ordered In₀.₆Al₀.₄P₀.₂Sb₀.₈ [C2, #5]
functional: evGW@r2SCAN
calculated E_g (direct): 1.297 eV

CsAsCl6 [R-3m]
functional: PET-MAD-S 1.6 (machine-learned potential)
cell volume per atom: 30.8 Å^3/atom

Ti₂V₂C₃N [R-3m, #166]
functional: HISS
D(E) averaged from about 0.2 eV below to about 0.2 eV above E_F: 0.295 states/eV per atom

BaSrCu2Si2 [P-6m2]
functional: r²SCAN
formation enthalpy: -0.34 eV per atom